First-principles data

Ti<sub>2</sub>BaAs<sub>2</sub>O (P4/mmm, no. 123) was studied in r²SCAN, where its shear modulus equals 43 GPa and its E equals 111 GPa.
distrontium stannate (P4<sub>2</sub>/ncm, no. 138) was studied in r²SCAN, where its shear modulus equals 57 GPa and its E equals 148 GPa.
SrCaCuP<sub>2</sub>O<sub>8</sub> (P-1, no. 2) was studied in r2SCAN+U, where its shear modulus equals 36 GPa and its E equals 94 GPa.
CuHf<sub>2</sub>Si<sub>2</sub> (C2/m, no. 12) was studied in r²SCAN, where its shear modulus equals 100 GPa and its E equals 250 GPa.
Within r2SCAN+rVV10, (C<sub>2</sub>H<sub>7</sub>ON<sub>4</sub>)(C<sub>2</sub>N<sub>3</sub>) (C2/c, no. 15) is found to have a shear modulus of 8 GPa and an E of 22 GPa.
Within r²SCAN, Mo<sub>2</sub>Hf<sub>2</sub>C<sub>3</sub> (R-3m, no. 166) is found to have a shear modulus of 139 GPa and an E of 355 GPa.
Pd<sub>5</sub>Co (Cmmm, no. 65) was studied in r²SCAN, where its shear modulus equals 65 GPa and its E equals 174 GPa.
Within r²SCAN, PtLu<sub>2</sub>N<sub>2</sub> (I4/mmm, no. 139) is found to have a shear modulus of 105 GPa and an E of 264 GPa.
CaFe2O4-type Dy<sub>2</sub>BaO<sub>4</sub> was studied in r2SCAN+rVV10, where its shear modulus equals 66 GPa and its E equals 169 GPa.
Within r²SCAN, Zr<sub>8</sub>Mg (Cmcm, no. 63) is found to have a shear modulus of 41 GPa and an E of 107 GPa.
Within r²SCAN, Th2Zn17-type Al<sub>2</sub>Fe<sub>15</sub>Sm<sub>2</sub> (R-3m, no. 166) is found to have a shear modulus of 63 GPa and an E of 162 GPa.
Si<sub>2</sub>BAs (I-42d, no. 122) was studied in r²SCAN, where its shear modulus equals 96 GPa and its E equals 224 GPa.
Ni<sub>6</sub>FeTi (Fm-3m, no. 225) was studied in r²SCAN, where its shear modulus equals 103 GPa and its E equals 266 GPa.
Mn<sub>5</sub>SiC (Cmcm, no. 63) was studied in r²SCAN, where its shear modulus equals 97 GPa and its E equals 235 GPa.
YNi2Ge2 (I4/mmm) was studied in r2SCAN+rVV10, where its shear modulus equals 57 GPa and its E equals 150 GPa.
Within r²SCAN, MnMo<sub>3</sub>B<sub>4</sub> (Pm, no. 6) is found to have a shear modulus of 186 GPa and an E of 455 GPa.
Within r²SCAN, Ga<sub>5</sub>CdO<sub>8</sub> (F-43m, no. 216) is found to have a shear modulus of 53 GPa and an E of 145 GPa.
Within r2SCAN+rVV10, Tl2Hg3Te4 (C2/c) is found to have a shear modulus of 13 GPa and an E of 32 GPa.
Within r2SCAN+rVV10, ZnHgSe<sub>2</sub> (I-42d, no. 122) is found to have a shear modulus of 20 GPa and an E of 54 GPa.
Within r2SCAN+U, Ni<sub>5</sub>GeO<sub>10</sub>B<sub>2</sub> (Pnma, no. 62) is found to have a shear modulus of 88 GPa and an E of 230 GPa.
In<sub>4</sub>Hg<sub>3</sub>S (Cmmm, no. 65) was studied in r2SCAN+rVV10, where its shear modulus equals 14 GPa and its E equals 37 GPa.
orthorhombic InS (Pnnm) was studied in r2SCAN+U+rVV10, where its shear modulus equals 22 GPa and its E equals 54 GPa.
Within r²SCAN, titanium trialuminide (I4/mmm, no. 139) is found to have a shear modulus of 97 GPa and an E of 227 GPa. In experiments on TiAl3 (tI8, I4/mmm), the shear modulus is 93 GPa (polycrystal, average of single-crystal constants) and the Young's modulus is 215.7 GPa (polycrystal, average of single-crystal constants).
Within r²SCAN, MgZnO2 (Pna21) is found to have a shear modulus of 46 GPa and an E of 124 GPa.
Within r²SCAN, Ni<sub>6</sub>O<sub>7</sub> (P-1, no. 2) is found to have a shear modulus of 89 GPa and an E of 229 GPa.
ScMoO4 (P-1) was studied in r²SCAN, where its shear modulus equals 78 GPa and its E equals 205 GPa.
lithium metathioborate (I-42d, no. 122) was studied in r²SCAN, where its shear modulus equals 41 GPa and its E equals 105 GPa.
Within r2SCAN+rVV10, Bi<sub>2</sub>PdK<sub>2</sub> (Cmcm, no. 63) is found to have a shear modulus of 11 GPa and an E of 27 GPa.
Within r²SCAN, SnRh<sub>2</sub>Ba<sub>2</sub> (C2/c, no. 15) is found to have a shear modulus of 19 GPa and an E of 52 GPa.
Bi<sub>2</sub>GeS<sub>4</sub> (R-3m, no. 166) was studied in r2SCAN+rVV10, where its shear modulus equals 25 GPa and its E equals 62 GPa.
Within r²SCAN, scandium carbodiimide (R-3c, no. 167) is found to have a shear modulus of 32 GPa and an E of 85 GPa.
PtScSi (Pnma, no. 62) was studied in r²SCAN, where its shear modulus equals 68 GPa and its E equals 178 GPa.